MgSi8C8 in R-3m, rhombohedral
functional: r²SCAN
shear modulus: 180 GPa
Young's modulus: 418 GPa

Pd5BH4 in R-3m, rhombohedral
functional: r²SCAN
logarithmic mean energy of the phonons that couple: 22.1 meV
London penetration depth without defects in r2SCAN: 42 nm
coherence length without defects in r2SCAN: 559 nm
spread of the superconducting gap over the Fermi surface in r2SCAN: 71 %
product of λ and the phonons' mean square energy in r2SCAN: 1770 meV²

LiGaGe2N4 in I-42m
functional: HSE
calculated band gap: 3.50 eV

Sr2NbO4 in I4/mmm
functional: r²SCAN
formation energy: -3.04 eV per atom